## amorphous 1:3:6 indium-gallium-zinc oxide, Zn atom (bonded to 4 O; 3.33 Å from the defect) at interstitial H (charge -1; as H on metal; nearest metals Zn at 1.7 Å, In at 1.8 Å, In at 2.7 Å, Zn at 3.3 Å and In at 3.4 Å)
r2SCAN results
remark: not checked against measurements; a learned potential made the glass; usually not the lowest form at this charge; without the cell's charged background, about 0.2 eV higher per unit of positive charge; with the core hole its sign may differ
Zn 1s binding energy shift in the initial-state approximation, relative to the Zn mean in the pristine film: -0.28 eV
initial-state Zn 1s core-level shift (CLS) from the same atom's binding energy in the pristine structure: 0.03 eV

## amorphous In-Zn oxide (In:Zn = 1:5), Zn atom (bonded to 4 O; 3.84 Å from the defect) at interstitial H (charge +1; as a hydroxyl; nearest metals Zn at 2.4 Å, In at 2.8 Å, Zn at 2.8 Å, Zn at 2.8 Å and In at 2.9 Å)
r2SCAN results
remark: not checked against measurements; a learned potential made the glass; includes a lasting rearrangement of the glass; without the cell's charged background, about 0.2 eV higher per unit of positive charge; with the core hole its sign may differ
Zn 1s binding energy shift in the initial-state approximation, relative to the Zn mean in the pristine film: 0.18 eV
initial-state Zn 1s core-level shift (CLS) from the same atom's binding energy in the pristine structure: -0.01 eV

## InGaZnO<sub>4</sub> in the amorphous phase, Zn atom (bonded to 4 O; 2.54 Å from the defect) at interstitial H (charge +1; as a hydroxyl; nearest metals Ga at 2.5 Å, Zn at 2.5 Å, Zn at 2.5 Å, Zn at 2.6 Å and Ga at 3.0 Å)
r2SCAN results
remark: not checked against measurements; a learned potential made the glass; without the cell's charged background, about 0.2 eV higher per unit of positive charge; with the core hole its sign may differ
Zn 1s binding energy shift in the initial-state approximation, relative to the Zn mean in the pristine film: 0.30 eV
initial-state Zn 1s core-level shift (CLS) from the same atom's binding energy in the pristine structure: 0.38 eV

## amorphous 5:1:3 indium-gallium-zinc oxide, Zn atom (bonded to 4 O; to 5 O without the defect; 2.54 Å from the defect) at an O vacancy holding one H (charge +1; as H on metal; the missing O was bonded to 2 In, 1 Ga and 1 Zn; nearest metals Ga at 2.0 Å, In at 2.3 Å, In at 2.5 Å, Zn at 2.5 Å and In at 3.4 Å)
r2SCAN results
remark: not checked against measurements; a learned potential made the glass; without the cell's charged background, about 0.2 eV higher per unit of positive charge; with the core hole its sign may differ
Zn 1s binding energy shift in the initial-state approximation, relative to the Zn mean in the pristine film: 0.53 eV
initial-state Zn 1s core-level shift (CLS) from the same atom's binding energy in the pristine structure: 0.50 eV